Formula & Space group & System & Theory & Remark & Result \\
\hline
ordered RbSbS0.5Se1.5 & P1 & Se-site P (P_Se) (site 1 of 3), 1 in 12 & DD-RSH-CAM & doubtful & computed widest gap in the density of states around EF 1.387 eV \\
TiNb4WC4 & P-1 & neutral Nb vacancy (site 1 of 2), 30-atom cell, from the pure elements & PBEsol & - & formation energy 4.3 eV \\
delafossite PdCoO2 & R-3m & - & r2SCAN+SOC & - & DOS within ~0.4 eV of EF 0.176 states/eV per atom \\
Cs2TaBr6 & Fm-3m & (110) surface, 11.3 Å film & HSE06 & doubtful: it includes the strain energy of another functional's geometry & surface energy per unit area 0.1 J m⁻² \\